Task: estimate the PBE0-D3(BJ)//ωB97X-D3(BJ) result for the gas-phase dissociative ionization e⁻ + SnH(NMe2) → SnH + NMe2⁺ + 2 e⁻ (remark: not checked against measurements; a ground state's spin is unsure; the ion is taken intact, though it has a lower isomer).
Answer: thermochemical threshold E_th(0 K) 11.28 eV

Task: estimate the CCSD(T)//ωB97X-D3(BJ) result for the gas-phase dissociative ionization e⁻ + PCl → P⁺ + Cl + 2 e⁻ (remark: not checked against measurements).
Answer: thermochemical threshold E_th(0 K) 13.68 eV